| Compound | Space group | Case | Functional | DOS near EF (about ±0.2 eV) [states/eV per atom] |
|---|---|---|---|---|
| AgSnSe2 | R-3m | (11-20) surface, 4.1 Å film | PBE | 0.644 |